Calculated properties

When Y4Te3S2(31-2) surface in C2/m is calculated with r²SCAN, the surface energy σ is 0.44 J m-2. When Cd11Ti(CN2)12(22-1) surface in C2/m is calculated with r²SCAN, the surface energy σ is 0.51 J m-2.